Computed values

Calculations on the 99Ru Mössbauer effect in orthorhombic Ru4NbHf3 [Pmmm, No. 47] with DFT-r2SCAN yield a mean isomer shift against Ru metal of -0.07 mm/s.
With r²SCAN+U, we obtain for trigonal RuRhNiO6 [P-31c, No. 163] an electrons per atom (filled shells, O 2p) of 4.8 and a band centre from the valence band top (filled shells, O 2p) of -3.61 eV.
With r²SCAN shifted to the HSE06 gap, we obtain for Nb4SiSe8 [R3m] a refractive index at long wavelengths of 3.47, an electronic permittivity of 12.0, a refractive index at 589 nm of 3.29, a birefringence at long wavelengths of 0.123, a birefringence at 589 nm of 0.054 and an onset of direct absorption at 1 per μm of 1.04 eV.
With DFT-r2SCAN, we obtain for tetragonal Ag2BaBS4 [I-42m, No. 121] a field gradient Vzz (Ag) of 7.41 ×10²¹ V/m², a field gradient's asymmetry (Ag) of 0.00, a field gradient Vzz (Ba) of -2.79 ×10²¹ V/m², a field gradient's asymmetry (Ba) of 0.00, a quadrupole coupling size (Ba) of 15.9 MHz and a highest NQR line (Ba) of 7.96 MHz.